Computed values

Q: What does GGA-PBEsol give for cubic perovskite PbSnO$_{3}$ [Pm-3m, no. 221]?
A: The formation enthalpy is -1.43 eV/atom.

Q: What does SevenNet-l3i5 (machine-learned potential) give for RuTaCN [P6$_{3}$mc, no. 186]?
A: The formation enthalpy is -0.13 eV/atom.